First-principles data

Si2H6 on an unpassivated Si(100) wafer surface, p(2×2) with buckled dimers (coverage 0.85 per nm², reacted: split into 2 × SiH3 (on Si), 1 Si-Si bond opened) was studied in HSE06-D3//r2SCAN+rVV10 (remark: the same calculation in r2SCAN+rVV10 missed its lab check; other products may be lower), where its energy of reactive adsorption from the gas phase, negative for exothermic adsorption equals -2.75 eV.
Al2Cl6 adsorbate on the (101) surface of α-cristobalite SiO2 with a single silanol coverage of 4.9 per nm² (coverage 0.61 per nm², reacted: split into 2 × AlCl3 (on O), 2 Al-Cl bonds opened) was studied in r2SCAN+rVV10 (remark: this method missed its lab check; other products may be lower), where its energy of reactive adsorption from the gas phase, negative for exothermic adsorption equals -1.90 eV.